Computed values

Q: What does CHGNet 0.3.0 (machine-learned potential) give for RhPt$_{2}$ (P-3m1) (remark: without LO-TO splitting)?
A: The top zone-centre optical mode is 153 1/cm.